Calculations on an O atom (bonded to 2 In, 1 Ga and 1 Zn; 2.94 Å from the defect) at interstitial H (charge +1; as a hydroxyl; nearest metals In at 2.7 Å, Ga at 2.7 Å, In at 2.7 Å, In at 2.8 Å and In at 2.9 Å) in amorphous 4:1:1 indium-gallium-zinc oxide with DFT (r2SCAN) (remark: not checked against measurements; a learned potential made the glass; without the cell's charged background, about 0.2 eV higher per unit of positive charge; with the core hole its sign may differ) yield an initial-state O 1s binding-energy shift (relative to its element's mean in the defect-free film) of 0.38 eV and an initial-state O 1s binding-energy shift (relative to the same atom without the defect) of 0.10 eV.